{"formula": "GaSbTe3", "sg": "R3m", "xc": "PBE+D3(BJ)", "remark": "doubtful", "bare in-plane plasma frequency ωp,ab [eV]": 3.286}
{"formula": "ordered In0.25Ga0.75P", "sg": "R3m, no. 160", "case": "+2.4% uniaxial strain parallel to [1-100]", "xc": "GW (G0W0 from PBE)", "calculated band gap Eg [eV]": 1.49}